Computed values

Compound  Space group  Case  Functional  Remark  Result
Fe5Ni7  C2/m  -  TM  doubtful: it includes the strain energy of another functional's geometry  E_f -0.03 eV/atom
C14H12O8S4  #2  -  r2SCAN+D4  -  CBM effective mass 3.21 m0
Lu2Ni2O7  #227  -  PET-OMAD-S (machine-learned potential)  -  V/N 10.2 Å3/atom
MgZr4N5  #87  -  LDA (VWN)  -  density of states N(E) averaged over approximately EF ± 0.2 eV 0.227 states/eV per atom
RuMo2SiN2  #99  -  PET-OMat-S (machine-learned potential)  -  E_f -0.27 eV/atom
Cr3S4  #148  at a pressure of 2 GPa  PBEsol+DMFT  -  largest persistent d-electron local moment in the paramagnet 0.327 μ_B; maximum instantaneous local moment of a d shell 1.985 μ_B; QP mass enhancement 1.303
In8Ge3  C2/m  +2.4% biaxial strain in the (001) plane  PBEsol  doubtful  density of states N(E) averaged over approximately EF ± 0.4 eV 0.457 states/eV per atom; elastic strain energy 6.107 meV atom⁻¹
MgLaNi2Sb2  P-3m1  -  PBEsol  -  E_f -0.67 eV/atom
Ba4CdO5  #87  -  PBEsol  doubtful  hole eff. mass (directional harmonic avg.) 1.175 m0
LuNi6Se8  #225  -  BLYP  doubtful: it includes the strain energy of another functional's geometry  E_f -0.33 eV/atom
Nb2TaVSn4Sb4  #107  -  PBEsol  -  density of states N(E) averaged over approximately EF ± 0.4 eV 0.392 states/eV per atom
YMnFeGe2  #119  biaxially strained by +1.5% in the (001) plane, cell otherwise fixed  PBEsol  -  elastic strain energy 5.914 meV atom⁻¹; average in-plane stress (σxx + σyy)/2 (tensile > 0) 4.115 GPa
La2ScTe  R-3m  -  HSE06  -  density of states N(E) averaged over approximately EF ± 0.2 eV 0.658 states/eV per atom; Fermi velocity averaged over the Fermi surface 3.357 10⁵ m/s; Hill shear modulus 23.25 GPa; E_VRH 58.33 GPa; elastic stiffness constant C11 72.75 GPa; elastic stiffness constant C12 15.93 GPa
beryllium oxide  #136  [100] axis strained uniaxially by -1%  LDA  -  hole eff. mass (directional harmonic avg.) 1.191 m0
CaSnN2  #129  cell parameters taken from CaZrN2  r2SCANh  -  E_onset (α = 10 μm⁻¹) 3.291 eV; reflectance at 589 nm 19.53 %; refractive index at 589 nm 2.583; extinction coefficient κ (λ = 589 nm) 0.009; refractive index at 193 nm 2.314; extinction coefficient κ (λ = 193 nm) 1.228
Fe3As  Pm-3m  -  r2SCAN+SOC  -  density of states N(E) averaged over approximately EF ± 0.2 eV 0.390 states/eV per atom; maximum local spin moment 2.875 μ_B; magnitude of the largest atomic orbital magnetic moment 0.054 μ_B